When a (001) slab of monoclinic Zr$_{2}$IrP (P2$_{1}$/m) (slab thickness = 7.1 Å) is calculated with DFT-PBEsol, the WF is 2.62 eV.

When a (11-20) slab of trigonal AlNbCN (P3m1) (slab thickness = 9.7 Å) is calculated with hybrid DFT (HSE06), the WF is 3.58 eV.

We ran WC on a (10-10) slab of rhombohedral Sc$_{4}$AgIn$_{2}$Ga (R-3m) (slab thickness = 7.0 Å) and found that its WF is 3.25 eV.

When Bi substituting for Se (next to 3 Ga) in a sheet of GaAlSe2 (25% Bi) is calculated with DFT-PBEsol (remark: doubtful), the WF is 4.96 eV.

When the (10-10) surface of ZrRhGa (P-62m) (12.5 Å film) is calculated with vdW-DF2, the WF is 4.35 eV.

We ran hybrid DFT (HSE06) on the (110) surface of VW3Cr4 (P4/mmm) (6.3 Å film) and found that its WF is 4.94 eV.

We ran DFT-PBEsol on the (001) surface of LaPt2Ge (Pnma) (8.8 Å film) and found that its WF is 3.36 eV.

When the (11-20) surface of BaPdGe2 (R-3m) (8.6 Å film) is calculated with HSE03+SOC, the WF is 3.23 eV.